At the r2SCAN+rVV10 level, TcHICl6 in P1 shows a principal EFG component V_zz at the Tc site of 6.18 ×10²¹ V/m², a Tc quadrupolar asymmetry parameter η_Q of 0.06, a magnitude of C_Q(Tc) of 19.3 MHz, a highest-frequency Tc NQR line of 3.21 MHz, a principal EFG component V_zz at the H site of 1.04 ×10²¹ V/m² and a H quadrupolar asymmetry parameter η_Q of 0.16.
At the r2SCAN level, Mo3C2 in R-3c, #167 shows a principal EFG component V_zz at the Mo site of 6.52 ×10²¹ V/m², a Mo quadrupolar asymmetry parameter η_Q of 0.64, a magnitude of C_Q(Mo) of 3.47 MHz, a highest-frequency Mo NQR line of 0.973 MHz, a principal EFG component V_zz at the C site of 0.25 ×10²¹ V/m² and a C quadrupolar asymmetry parameter η_Q of 0.00.